First-principles data

[DD-r2SCANH] C4HN5 in P21/c, +0.8% biaxial strain in the (010) plane: computed minimum direct band gap = 6.947 eV
[r2SCAN+D3(BJ)] ZrPtSSe3 in Cm: average electron effective mass = 0.50 m_e